First-principles data

## K2RbS4W in I-42m, #121
MS-B86bl results
V/N: 32.7 Å³ per atom